DFT results

r²SCAN, at 0 K, by one route run on BaSb2Xe5F22 [Fmmm] finished: spontaneous polarisation = 0.0 μC cm⁻²
r²SCAN+rVV10, at 0 K, by one route run on Na2LiNbSe4 [C2] finished: spontaneous polarisation = 29.0 μC cm⁻²
r²SCAN, at 0 K, by one route run on Na2CdZnF6 [P21/c] finished: spontaneous polarisation = 0.0 μC cm⁻²
vdW-DF-cx, at 0 K, by one route run on BiClF2 [Cm] finished: spontaneous polarisation = 76.6 μC cm⁻²
r²SCAN+rVV10, at 0 K, by one route run on CsAcGeTe4 [P21] finished: spontaneous polarisation = 7.1 μC cm⁻²